First-principles data

| crystal | case | theory | remark | log10(k/s⁻¹) from the adsorbed state at 250 °C |
|---|---|---|---|---|
| amorphous SiO2 surface with an OH density of 4.1 nm⁻² | reaction CoCp(CO)2 → Co(C5H5)(CO)* + CO (CoCp(CO)2 = dicarbonyl(cyclopentadienyl)cobalt), at a gas pressure of 10 Pa, in a 1.45 nm² simulation cell | transition-state theory on HSE06-D3(BJ)//r2SCAN+rVV10 | r2SCAN+rVV10 missed its lab check on sticking probabilities; one patch of a glass that a learned potential made; the slab has a lower form; with estimated vibrations | -5.7 |